- amorphous In-Zn oxide (In:Zn = 1:1), O atom (bonded to 3 In and 1 Zn; 2.51 Å from the defect) at interstitial H (charge -1; as a hydroxyl; nearest metals In at 2.6 Å, In at 2.6 Å, Zn at 2.7 Å, In at 2.7 Å and In at 2.9 Å): LAK on r2SCAN geometries (remark: such values missed their lab check; a learned potential made the glass; it may ionize in a larger cell; metals trap two of the electrons, and in HSE06 such forms are almost never as stable as charge +1) ¹⁷O quadrupole coupling constant (C_Q) 2.44 MHz
- W (#229), P interstitial migration, P2 atmosphere at 1 bar, treated as a dilute solid solution with no compound precipitation: r2SCAN+rVV10 + harmonic transition-state theory on rescaled r2SCAN geometries and vibrations (remark: not checked against measurements; the barrier differs much at the rougher settings that chose the path) base-10 logarithm of the permeability in atoms per meter per second at 100 °C -53.7, base-10 logarithm of the permeability in atoms per meter per second at 400 °C -22.3, base-10 logarithm of the permeability in atoms per meter per second at 800 °C -7.7